Calculated properties

With HISS, we obtain for interstitial C near the interface of SiO2 on 4H-SiC(1-100) (0.6 Å into the amorphous SiO2 from interface 2, bonded to 1 O + 1 Si at charge +2, bonded to 3 Si at charge -2) (remark: one site in one model; includes a wider rearrangement of the stack; the same calculation in HSE06 missed its lab check) an effective correlation energy U (charge 0) of 2.23 eV.